Formula, Case, Method, Remark, Energy relative to the wurtzite phase [meV per formula unit]
Zn/O co-substituted zinc-blende AlN with cation-site Zn and anion-site O fractions of 4.17% and 4.17% respectively, "zero external stress, random alloy modelled by one Al46Zn2N46O2 SQS", PBEsol, not checked against measurements, 40.2
rocksalt-structured AlN with 12.5% of its cation sites taken by Ca and 12.5% by Sn, "zero external stress, random alloy modelled by one Al36Ca6Sn6N48 SQS", HSE06 on r2SCAN+rVV10 geometries, the same calculation in r2SCAN+rVV10 missed its lab check, 358.8